Calculated properties

## BaSn₃Sr₅ in #44
PBE results
average volume per atom: 44 Å^3/atom